DFT results

[HSE06] Sr3VO6 (space group Cmc21), (110) surface, ending in O over Sr and O, from the bulk band edges: E_vac − E_VBM = 5.24 eV
[r2SCAN] La3Bi5O12 (space group I-43m), (100) surface, ending in half a plane of La2Bi4 over Bi, from the bulk band edges: E_vac − E_VBM = 4.83 eV
[HSE06] (110)-oriented Cs₂Al₂As₂O₇ surface (space group Imm2), top layer a half-occupied layer of CsO₂, then As, from the bulk band edges: E_vac − E_VBM = 6.50 eV
[HSE06] (112̄0)-oriented Ba₃W₂O₉ surface (space group R3̄c), top layer Ba₃O₂, then O, from the bulk band edges: E_vac − E_VBM = 5.26 eV
[HSE06] (111̄)-oriented CaMg(AsO₄)F surface (space group C2/c), top layer Ca, then O, from the bulk band edges: E_vac − E_VBM = 7.28 eV
[r2SCAN] (001)-oriented SrTa₂V₂O₁₁ surface (space group Cm), top layer a half-occupied layer of SrO₂, then V, from the bulk band edges: E_vac − E_VBM = 6.07 eV
[HSE06] (101)-oriented HTT La₂NiO₄ surface, top layer NiO, then O, from the bulk band edges: E_vac − E_VBM = 5.03 eV
[HSE06] (101̄)-oriented Gd(NO₃)(OH)₂ surface (space group P2₁), top layer 2 O, then H, from the bulk band edges: E_vac − E_VBM = 8.10 eV
[HSE06] LiGaCl4 (space group P21/c), (100) surface, ending in Cl over GaCl, from the bulk band edges: E_vac − E_VBM = 9.44 eV
[r2SCAN] (010)-oriented Ba₈Ni₆N₇ surface (space group C2/c), top layer 2 Ba, then 2 N, from the bulk band edges: E_vac − E_VBM = 2.34 eV
[HSE06] YAgSe2 (space group P-421m), (100) surface, ending in Se over YAg, from the bulk band edges: E_vac − E_VBM = 6.29 eV
[HSE06] (001)-oriented C₁₂H₁₀N₂O₄SZn surface (space group C2/c), top layer H, then C, from the bulk band edges: E_vac − E_VBM = 6.33 eV